Simulation summary

gallium mononitride, cadmium on the gallium site neighboring calcium on the gallium site (CdGa–CaGa), charge -1, spin 1/2, about Cs symmetry, nucleus: Ga with 4 N at 1.90 to 1.96 Å, 3.55 Å from the atom with the most spin, mean of 2 alike / HSE06 (remark: the isotropic part lacks core polarization) / isotropic hf interaction constant a of ⁶⁹Ga -8.95 MHz / dipolar hyperfine coupling T(⁶⁹Ga) (A∥ = A_iso + 2T) 0.36 MHz
β-gallium sesquioxide (C2/m, #12), hydrogen in an interstitial position neighboring titanium on the gallium site (H_i–Ti_Ga), charge +1, spin 1/2, on the Ga site with 6 O at a mean 2.00 Å, about C1 symmetry, nucleus: Ga with 4 O at 1.83 to 1.88 Å, 3.46 Å from the atom with the most spin / DD-PBE0 on HSE06 geometries (remark: rough, as it's sensitive to the k-mesh; the isotropic part lacks core polarization) / isotropic hf interaction constant a of ⁶⁹Ga 16.0 MHz / dipolar hyperfine coupling T(⁶⁹Ga) (A∥ = A_iso + 2T) 0.74 MHz